Task: estimate the hybrid DFT (HSE06) result for P on Si's site near the interface of SiO2 on the polar faces of 4H-SiC (2.3 Å into the amorphous SiO2 from interface 2, the C face, (000-1), of 4H-SiC against SiO2, at a site bonded to 1 C + 3 O) (remark: one site in one model).
Answer: total spin moment in charge state -1 0.00 μB, nearest-neighbor distance of the P atom, to O, charge state -1 1.609 angstrom and IAO charge on the phosphorus atom (q = -1) 1.30 e